DFT results

Calculations on the reaction Mo(CO)6 → Mo(CO)5* + CO* at a full inhibitor layer of methanesulfonic acid (bound by MeSO3H → CH3SO3* + ½ H2; 5.6 per nm²) on bare TiN(100) (1.78 nm² cell, gas at 10 Pa) with transition-state theory on r2SCAN+rVV10 (remark: not checked against measurements; from a constrained structure, not a true saddle; its electronic state is in doubt; with estimated vibrations) yield a log10 of the prefactor of the reaction from the adsorbed state in s⁻¹ (250 °C) of 10.6 and a log10 of the rate constant of the reaction from the adsorbed state in s⁻¹ (250 °C) of -54.9. With transition-state theory on r2SCAN+rVV10, we obtain for the reaction O-H* + HfCl4 → O-HfCl3* + HCl at a full inhibitor layer of benzoic acid (bound by PhCOOH + OH* → C7H5O2* + H2O; 3.4 per nm²) on amorphous SiO₂ with 4.1 OH/nm² (1.45 nm² surface unit cell, gas-phase pressure of 10 Pa) (remark: not checked against measurements; one patch of a glass that a learned potential made; the slab has a lower form; with estimated vibrations) a log10 of the prefactor of the reaction from the adsorbed state in s⁻¹ (250 °C) of 13.1 and a log10 of the rate constant of the reaction from the adsorbed state in s⁻¹ (250 °C) of -5.4. With transition-state theory on r2SCAN+rVV10, we obtain for the reaction Hf(NMe2)4 → C8H23HfN4* + H* (by C-H scission; Hf(NMe2)4 = tetrakis(dimethylamido)hafnium) at a full inhibitor layer of aniline (bound by aniline → C6H6N* + ½ H2; 2.7 per nm²), less one molecule per cell, on bare W(110) surface (1.48 nm² surface unit cell, gas-phase pressure of 10 Pa) (remark: not checked against measurements; with estimated vibrations) a log10 of the prefactor of the reaction from the adsorbed state in s⁻¹ (250 °C) of 8.5 and a log10 of the rate constant of the reaction from the adsorbed state in s⁻¹ (250 °C) of 3.9. With transition-state theory on r2SCAN+rVV10, we obtain for the reaction [C4H9S]* + InMe3 → Me* + [C4H9S]InMe2* (InMe3 = trimethylindium) at a full inhibitor layer of butanethiol (bound by BuSH → C4H9S* + ½ H2; 5.9 per nm²), less one molecule per cell, on bare Mo(110) surface (1.54 nm² surface unit cell, gas-phase pressure of 10 Pa) (remark: not checked against measurements; from a constrained structure, not a true saddle; the top may be a constrained point on the way into the layer; with estimated vibrations) a log10 of the prefactor of the reaction from the adsorbed state in s⁻¹ (250 °C) of 12.1 and a log10 of the rate constant of the reaction from the adsorbed state in s⁻¹ (250 °C) of 3.4. With transition-state theory on r2SCAN+rVV10, we obtain for the reaction O-[C6H12BO2]* + HfCl4 → O-HfCl3* + [C6H12BO2]Cl at a full inhibitor layer of pinacolborane (bound by HBpin + H* → BC6H12O2* + H2; 3.3 per nm²), less one molecule per cell, on amorphous HfO₂ with 6.7 OH/nm² (1.19 nm² surface unit cell, gas-phase pressure of 10 Pa) (remark: not checked against measurements; one patch of a glass that a learned potential made; with estimated vibrations) a log10 of the prefactor of the reaction from the adsorbed state in s⁻¹ (250 °C) of 12.1 and a log10 of the rate constant of the reaction from the adsorbed state in s⁻¹ (250 °C) of 2.9. With transition-state theory on r2SCAN+rVV10, we obtain for the reaction [C8H17S]* + Ru(tmm)(CO)3 → [C8H17S]Ru(tmm)(CO)2* + CO (Ru(tmm)(CO)3 = tricarbonyl(trimethylenemethane)ruthenium) at a full inhibitor layer of 1-octanethiol (bound by OctSH → C8H17S* + ½ H2; 5.7 per nm²), less one molecule per cell, on bare Ru(0001) surface (1.57 nm² surface unit cell, gas-phase pressure of 10 Pa) (remark: not checked against measurements; from a constrained structure, not a true saddle; the reference layer relaxed to a lower form; the top may be a constrained point on the way into the layer; with estimated vibrations) a log10 of the prefactor of the reaction from the adsorbed state in s⁻¹ (250 °C) of 12.1 and a log10 of the rate constant of the reaction from the adsorbed state in s⁻¹ (250 °C) of -0.5. Calculations on the reaction Hf(NMe2)4 → Hf(NMe2)3* + NMe2* (Hf(NMe2)4 = tetrakis(dimethylamido)hafnium) at a full inhibitor layer of butyltrihydroxysilane (bound by Si(nBu)(OH)3 → SiC4H11O3* + ½ H2; 5.4 per nm²) on bare Cu(111) surface (1.48 nm² surface unit cell, gas-phase pressure of 10 Pa) with transition-state theory on r2SCAN+rVV10 (remark: not checked against measurements; a surface atom is drawn up, over an unknown barrier; from a constrained structure, not a true saddle; its electronic state is in doubt; the reference layer relaxed to a lower form; with estimated vibrations) yield a log10 of the prefactor of the reaction from the adsorbed state in s⁻¹ (250 °C) of 9.9 and a log10 of the rate constant of the reaction from the adsorbed state in s⁻¹ (250 °C) of -28.3. Calculations on the reaction [C4H12NSi]* + Ta(NMe2)5 → NMe2* + [C4H12NSi]Ta(NMe2)4* (Ta(NMe2)5 = pentakis(dimethylamido)tantalum) at a full inhibitor layer of bis(dimethylamino)dimethylsilane (bound by SiMe2(NMe2)2 → SiC4H12N* + C2H6N*; 1.3 per nm²) on bare cubic TaN(100), distorted (1.54 nm² surface unit cell, gas-phase pressure of 10 Pa) with transition-state theory on r2SCAN+rVV10 (remark: not checked against measurements; from a constrained structure, not a true saddle; its electronic state is in doubt; the ideal slab's distortion is peculiar to this cell; with estimated vibrations) yield a log10 of the prefactor of the reaction from the adsorbed state in s⁻¹ (250 °C) of 10.2 and a log10 of the rate constant of the reaction from the adsorbed state in s⁻¹ (250 °C) of -42.8.